First-principles data

According to r2SCAN+D3(BJ)-ATM, a tetragonal Pd5Rh(110) slab (P4/mmm) (film thickness 5.8 Å) has a surface formation energy of 2.10 J/m2. According to r2SCAN+SOC, rhombohedral Mo2Ti5C7 (R-3m) (remark: doubtful: it includes the strain energy of another functional's geometry) has a formation energy of -0.75 eV per atom. According to DFT (r2SCAN), a cubic Al12Ni(001) slab (Im-3) (film thickness 7.5 Å) has a surface formation energy of 1.00 J/m2. At the DFT (r2SCAN) level, an orthorhombic Au2TlRbI4(010) slab (I222) (film thickness 8.5 Å) shows a mean nearest-neighbour (NN) spacing of 2.838 Å, a separation of the film's two opposite outermost atomic planes of 7.915 Å and a min. internuclear distance of 2.575 Å. According to r2SCAN+D3(BJ), monoclinic WMo3Se6S2 (Cm) has a ΔE_mix vs. Imm2 Mo3WS8 and Imm2 Mo3WSe8 of 1.601 meV per atom. At the hybrid DFT (HSE06) level, the point defect In_{Mg} in tetragonal HgCd3Mg2Te6 (P-4m2) (substituted fraction x = 1/8) shows a calculated largest spacing between adjacent energy levels near the Fermi level of 1.232 eV and a calculated energy gap between occupied and unoccupied states of 0.000 eV. At the r2SCAN+rVV10 level, a Rb substitutional on K in orthorhombic K2CoS2 (#72) (1 in 12) (remark: not the ground state) shows a cell spin magnetic moment of 18 μB and a largest single-site spin moment (m_max) of 2.456 μB. At the PET-OMat-S (machine-learned potential) level, trigonal Nb4Ta3C2N5 (P3m1) shows a formation energy of -0.94 eV per atom. At the DFT (PBEsol) level, orthorhombic Li2SiSe2S (Cmc2_1) shows a calculated bandgap energy of 2.24 eV. At the TM level, monoclinic In2ZnPd8 (C2/m) (remark: doubtful: it includes the strain energy of another functional's geometry) shows a formation energy of -0.42 eV per atom. According to DFT (r2SCAN), a tetragonal YSrSe2F(100) slab (P4/nmm) (film thickness 8.1 Å) has a CBM depth below vacuum of 3.52 eV. According to PET-OMAD-S (machine-learned potential), the neutral point defect V_{Pd} in rhombohedral Ga4PdIr2Ba (R-3m) (supercell size: 32 atoms, reference: pure elements) has a formation energy of 0.94 eV. At the MACE-MPA-0 (machine-learned potential) level, Ni substituting for V in AlB2-type VB2 (P6/mmm) (1 in 8) shows a substitutional energy of 2.88 eV. According to DFT (PBEsol), the point defect Sb_{Cd} (site 1 of 3) in triclinic In2Cd3GeO8 (P1) (substituted fraction x = 1/6) (remark: doubtful) has a substitutional energy of 0.35 eV. According to DFT (PBEsol), tetragonal Cu2TaTiGe4 (P4mm) has a density of states N(E) averaged over approximately EF ± 0.4 eV of 0.253 states/eV per atom. At the DFT (PBEsol) level, an orthorhombic NiLa2S(001) slab (Cmcm) (film thickness 8.2 Å) shows a density of states N(E) averaged over approximately EF ± 0.2 eV of 0.639 states/eV per atom.